Computed values

crystal & symmetry & case & theory & relative contribution of polar optical phonons to electron scattering in the pure crystal at 300 K [%] & Fröhlich scattering rate for electrons in the pristine material at 300 K [per ps] & electrical conductivity σ calculated with AMSET for 10¹⁹ cm⁻³ electron doping at 300 K [S/cm] & Seebeck coefficient calculated with AMSET at 300 K and an electron concentration of 10¹⁹ cm⁻³ [μV K⁻¹] \\
\hline
Br$_{2}$CLuY & P3m1, no. 156 & temperature: 300, bands: hse06, carriers: electrons, doping: 19 & AMSET (r2SCAN's bands fitted to HSE06's, with spin-orbit coupling) & 97 & 67.9 & 107 & -305 \\